Simulation summary

Hf-Ta-Ga compound HfTaGa (Ima2) by DFT-r2SCAN => Hf 5d projected DOS at the Fermi level (states/eV per Hf atom) 0.45, Ta 5d projected DOS at the Fermi level (states/eV per Ta atom) 0.43, Ga 4s projected DOS at the Fermi level (states/eV per Ga atom) 0.007, Ga 4p projected DOS at the Fermi level (states/eV per Ga atom) 0.094